{"formula": "hexagonal intermetallic MoCrRh6", "sg": "P-6m2", "case": "(10-11) slab", "xc": "r²SCAN+rVV10", "surface energy σ [J m⁻²]": 3.13}
{"formula": "tetragonal NOSbTh2", "sg": "I-4m2", "case": "(1 0 5) slab", "xc": "r²SCAN+rVV10", "remark": "may be polar", "surface energy σ [J m⁻²]": 1.35}
{"formula": "Cd3Cr9TeS15", "sg": "Pm", "case": "(001) surface", "xc": "r2SCAN", "remark": "may be polar", "surface energy σ [J m⁻²]": 0.71}
{"formula": "monoclinic Be2C5Mg3N10", "sg": "C2/m", "case": "(1 1 -2) slab", "xc": "r2SCAN", "surface energy σ [J m⁻²]": 0.53}